Simulation summary

Within r²SCAN+U, Cs<sub>3</sub>Cu<sub>4</sub>O<sub>32</sub>RaS<sub>8</sub> [P1, #1] is found to have a formation energy of -1.6 eV/atom. Within r2SCAN meta-GGA, BaMg2Hg9 [I41/amd] is found to have a formation energy of -0.2 eV/atom. CdMg<sub>2</sub>S<sub>3</sub> [Fdd2, #43] was studied in r²SCAN+rVV10, where its formation energy equals -1.4 eV/atom. Within r²SCAN+rVV10, AsSc<sub>3</sub>Te [P2<sub>1</sub>/m, #11] is found to have a formation energy of -1.2 eV/atom. AgBSe2 [I-42d] was studied in r2SCAN meta-GGA, where its formation energy equals -0.1 eV/atom. Within DFT (PBEsol), Ti2CoNi [P4/mmm] is found to have a formation energy of -0.4 eV/atom. Within r²SCAN+rVV10, ReTiW [I4mm, #107] is found to have a formation energy of -0.3 eV/atom. Within r2SCAN meta-GGA, N<sub>16</sub>TiY<sub>7</sub>Zr<sub>8</sub> [P-1, #2] (no spin) is found to have a formation energy of -1.9 eV/atom.